Crystal & Space group & System & Functional & Remark & Volume [Å³ per atom] \\
\hline
Mn2YC2 & I4/mmm, tetragonal & spins ferromagnetic & r2SCAN & doubtful: it relaxed to a cell whose proportions differ from the given one's by over 8% & 11.8 \\
ordered Hf0.5Zr0.5B2 & P6/mmm, hexagonal & -2% biaxial strain in the (10-10) plane & PET-OMat-S (machine-learned potential) & - & 9.8 \\